Computed values

* amorphous InGaZnO<sub>4</sub> quenched at 270 K/ps, O atom (bonded to 1 In and 2 Ga; 3.56 Å from the defect) at interstitial H (charge +1; as a hydroxyl; nearest metals Ga at 2.3 Å, Zn at 2.5 Å, Zn at 2.6 Å, Ga at 2.6 Å and Zn at 2.8 Å): r²SCAN (remark: such values missed their lab check; a learned potential made the glass; includes a lasting rearrangement of the glass) ¹⁷O C_Q 5.73 MHz, EFG tensor asymmetry 0.52